We ran r2SCAN+rVV10 on rescaled rev-vdW-DF2 geometries on Ru_Ti in TiSi(210) (Si/Ti-terminated, site depth 0.4 Å) (axes b < c < a) (remark: the same calculation in rev-vdW-DF2 missed its lab check on pure metals) and found that its Ru-for-Ti substitution energy vs. solid ruthenium and titanium is 0.35 eV and its seg. energy (ref. like site at depth 5.1 Å, negative favors this site) is -1.07 eV.
We ran DFT-r2SCAN on Au on W's site in amorphous W39Si23N38 (mean over sites) (remark: not checked against measurements; a learned potential made the glass) and found that its substitution energy relative to bulk Au and bulk W is 1.03 eV.
When Ga on Nb's site in amorphous Ni60Nb40 (mean over sites) is calculated with PBEsol on r2SCAN geometries (remark: not checked against measurements; a learned potential made the glass; only 2 sites gave a value), the substitution energy relative to bulk Ga and bulk Nb is -0.29 eV.
When Ir substituting for one Al atom at a depth of 2.1 Å in Al/Co-terminated CoAl(110) is calculated with BEEF-vdW on rescaled rev-vdW-DF2 geometries (remark: the same calculation in rev-vdW-DF2 missed its lab check on pure metals; magnetic, but relaxed without spin), the Ir-for-Al substitution energy vs. solid iridium and aluminum is 1.97 eV and the seg. energy (ref. like site at depth 4.1 Å, negative favors this site) is -0.33 eV.
We ran r2SCAN+rVV10 on rescaled rev-vdW-DF2 geometries on substitutional H at a lattice site 3.9 Å below the stepped Ru(10-15) surface (H sits at the side of the vacancy, whose formation is included) (remark: the same calculation in rev-vdW-DF2 missed its lab check on pure metals) and found that its substitutional formation energy of H on the Ru site relative to ½ H2(g) and bulk Ru is 2.54 eV.
We ran rev-vdW-DF2 on Br in place of one N atom 4.8 Å below the N-terminated ε-TaN(10-11) surface (remark: this method missed its lab check on pure metals) and found that its E_sub(Br_N), Br from HBr(g) less ½ H2, N to NH3(g) less 3/2 H2 is 7.56 eV.
When substitutional K on the Zr site in amorphous ZrB2 (mean over sites) is calculated with RPBE on r2SCAN geometries (remark: not checked against measurements; a learned potential made the glass), the substitution energy relative to bulk K and bulk Zr is 5.25 eV.
When substitutional Rh at a site 3.0 Å below the Mo(100) surface is calculated with RPBE on rescaled rev-vdW-DF2 geometries (remark: the same calculation in rev-vdW-DF2 missed its lab check on pure metals), the Rh-for-Mo substitution energy vs. solid rhodium and molybdenum is 0.58 eV and the seg. energy (ref. like site at depth 4.6 Å, negative favors this site) is 0.22 eV.
When substitutional P on the Ta site in amorphous Ru50Ta50 (mean over sites) is calculated with DFT-r2SCAN (remark: not checked against measurements; a learned potential made the glass; only 2 sites gave a value), the substitution energy relative to bulk P and bulk Ta is -0.02 eV.
When Zn_Ru in RuAl(110) (Al/Ru-terminated, site depth 2.1 Å) is calculated with rev-vdW-DF2 (remark: this method missed its lab check on pure metals), the Zn-for-Ru substitution energy vs. solid zinc and ruthenium is 0.22 eV and the seg. energy (ref. like site at depth 4.2 Å, negative favors this site) is -0.34 eV.
When Ag substituting for one Ni atom at a depth of 3.3 Å in Ni/Si-terminated NiSi(010) (axes b < a < c) is calculated with rev-vdW-DF2 (remark: this method missed its lab check on pure metals), the incorporation energy of Ag in place of Ni with respect to crystalline Ag and ferromagnetic crystalline Ni is 2.27 eV and the seg. energy (ref. like site at depth 5.0 Å, negative favors this site) is -0.04 eV.
When substitutional Be on the Zr site in amorphous Ru50Zr50 (mean over sites) is calculated with PBEsol on r2SCAN geometries (remark: not checked against measurements; a learned potential made the glass; only 1 site gave a value), the substitution energy relative to bulk Be and bulk Zr is 1.78 eV.